Q: What does PBE+D3(BJ) give for AuInAsBr (P3m1, No. 156) (at the lattice parameters of AuInAsI)?
A: The nearest-neighbor distance averaged over all atoms is 2.622 Å and the mean Br-site bond distance (CN = 3) is 2.907 Å.

Task: estimate the DFT (r2SCAN) result for WMoO6 (P4/nmm, No. 129) (+1% (001) biaxial strain, out-of-plane dimension fixed).
Answer: nearest-neighbor distance averaged over all atoms 1.819 Å, shortest W–neighbor distance in the first coordination shell 1.741 Å and maximum distance from W to its first-shell neighbors 1.916 Å

Task: estimate the DFT-PBEsol result for a sheet of Ga2SeTe2 (on the lattice of Sb2SeTe2).
Answer: nearest-neighbor distance averaged over all atoms 2.771 Å, separation of the outermost nuclei along the surface normal 5.960 Å and mean Ga-site bond distance (CN = 6) 2.831 Å

Q: What does DFT-PBE give for Ge2Sb2Te5 (Cm, No. 8) (+2% (001) biaxial strain, out-of-plane dimension fixed)?
A: The nearest-neighbor distance averaged over all atoms is 2.847 Å, the shortest Sb–neighbor distance in the first coordination shell is 2.881 Å and the maximum distance from Sb to its first-shell neighbors is 3.380 Å.

Q: What does DFT (r2SCAN) give for CsCu2I3 (Cmcm) (+2.25% biaxial strain in the (010) plane, other dimensions held)?
A: The nearest-neighbor distance averaged over all atoms is 2.854 Å, the shortest Cs–neighbor distance in the first coordination shell is 3.981 Å and the maximum distance from Cs to its first-shell neighbors is 4.136 Å.

Q: What does DFT-PBE give for Fe2O3 (R-3c) (+1.5% uniaxial strain along [1-100], other dimensions held)?
A: The nearest-neighbor distance averaged over all atoms is 1.902 Å, the shortest Fe–neighbor distance in the first coordination shell is 1.900 Å and the maximum distance from Fe to its first-shell neighbors is 1.972 Å.

Task: estimate the DFT (LDA) result for a sheet of GeS (on the lattice of SnS).
Answer: nearest-neighbor distance averaged over all atoms 2.338 Å, separation of the outermost nuclei along the surface normal 2.368 Å and mean Ge-site bond distance (CN = 5) 2.751 Å

Q: What does DFT-PBEsol give for VNbSi2 (Pmmm, No. 47) (at the lattice parameters of ZrNbSi2)?
A: The nearest-neighbor distance averaged over all atoms is 2.657 Å and the mean V-site bond distance (CN = 12) is 2.882 Å.

Q: What does DFT (r2SCAN) give for La2ScAlO6 (C2/m, No. 12) (at the lattice parameters of La2LuAlO6)?
A: The nearest-neighbor distance averaged over all atoms is 2.064 Å and the mean Sc-site bond distance (CN = 6) is 2.124 Å.

Task: estimate the DFT-PBE result for RhCuAl2 (Fm-3m) (+1.12% shear strain between [001] and [110]).
Answer: nearest-neighbor distance averaged over all atoms 2.584 Å, shortest Al–neighbor distance in the first coordination shell 2.583 Å and maximum distance from Al to its first-shell neighbors 2.614 Å

Q: What does DFT-PBEsol give for GaAl5N6 (R3) (on the lattice of InAl5N6)?
A: The nearest-neighbor distance averaged over all atoms is 1.930 Å and the mean Ga-site bond distance (CN = 4) is 1.981 Å.

Task: estimate the DFT-PBE result for IrPtSi2 (Pmm2) (on the lattice of IrNiSi2).
Answer: nearest-neighbor distance averaged over all atoms 2.384 Å and mean Pt-site bond distance (CN = 12) 2.676 Å

Q: What does DFT (r2SCAN) give for HfZr3O8 (Cmmm, No. 65) (at the lattice parameters of HfSn3O8)?
A: The nearest-neighbor distance averaged over all atoms is 2.060 Å and the mean Zr-site bond distance (CN = 6) is 2.078 Å.

Task: estimate the DFT-PBEsol result for GaAlSb2 (R3m, No. 160) (ε = -2.25% along [0001], all other strain components zero).
Answer: nearest-neighbor distance averaged over all atoms 2.627 Å, shortest Ga–neighbor distance in the first coordination shell 2.618 Å and maximum distance from Ga to its first-shell neighbors 2.642 Å

Task: estimate the DFT-PBEsol result for δ′-Ti2N (I41/amd, No. 141) (+1.5% (001) biaxial strain, out-of-plane dimension fixed).
Answer: nearest-neighbor distance averaged over all atoms 2.029 Å, shortest Ti–neighbor distance in the first coordination shell 2.029 Å and maximum distance from Ti to its first-shell neighbors 2.091 Å

Q: What does DFT-PBEsol give for Ta2O5 (Pmm2) (-3.6% uniaxial strain along [010], other dimensions held)?
A: The nearest-neighbor distance averaged over all atoms is 1.924 Å, the shortest O–neighbor distance in the first coordination shell is 1.921 Å and the maximum distance from O to its first-shell neighbors is 2.101 Å.

Task: estimate the DFT (r2SCAN) result for Sc2AlIn3N6 (C2/m, No. 12) ([100]–[010] shear strain: +3.38%).
Answer: nearest-neighbor distance averaged over all atoms 2.177 Å, shortest Sc–neighbor distance in the first coordination shell 2.202 Å and maximum distance from Sc to its first-shell neighbors 2.279 Å

Task: estimate the DFT-PBE result for a 2D sheet of V2Se3Te (biaxially strained in plane by -2.4%).
Answer: nearest-neighbor distance averaged over all atoms 2.512 Å, separation of the outermost nuclei along the surface normal 3.514 Å, shortest Te–neighbor distance in the first coordination shell 2.707 Å and maximum distance from Te to its first-shell neighbors 2.728 Å

Q: What does DFT-PBEsol give for HfZrO4 (Pmmn, No. 59) ([100]–[001] shear strain: +4.5%)?
A: The nearest-neighbor distance averaged over all atoms is 2.061 Å, the shortest Hf–neighbor distance in the first coordination shell is 2.051 Å and the maximum distance from Hf to its first-shell neighbors is 2.068 Å.

Q: What does DFT-PBE give for a sheet of SnZrTe4 (+2% biaxial strain in its plane)?
A: The nearest-neighbor distance averaged over all atoms is 2.937 Å, the separation of the outermost nuclei along the surface normal is 3.508 Å, the shortest Te–neighbor distance in the first coordination shell is 2.925 Å and the maximum distance from Te to its first-shell neighbors is 3.083 Å.

Q: What does DFT-PBEsol give for ScNbO4 (Pmn21) (on the lattice of YNbO4)?
A: The nearest-neighbor distance averaged over all atoms is 1.957 Å and the mean Sc-site bond distance (CN = 7) is 2.261 Å.

Q: What does DFT-PBEsol give for HfZrCN (P21/m) (+1.12% shear strain between [100] and [010])?
A: The nearest-neighbor distance averaged over all atoms is 2.273 Å, the shortest N–neighbor distance in the first coordination shell is 2.267 Å and the maximum distance from N to its first-shell neighbors is 2.330 Å.

Task: estimate the DFT-PBE result for Zr6Au2Cu (C2/m, No. 12) ([010]–[100] shear strain: +3.6%).
Answer: nearest-neighbor distance averaged over all atoms 2.939 Å, shortest Zr–neighbor distance in the first coordination shell 2.936 Å and maximum distance from Zr to its first-shell neighbors 3.380 Å

Q: What does DFT-PBE give for Ba2ZnS3 (Pnma, No. 62) (-1.5% (001) biaxial strain, out-of-plane dimension fixed)?
A: The nearest-neighbor distance averaged over all atoms is 2.632 Å, the shortest Zn–neighbor distance in the first coordination shell is 2.329 Å and the maximum distance from Zn to its first-shell neighbors is 2.455 Å.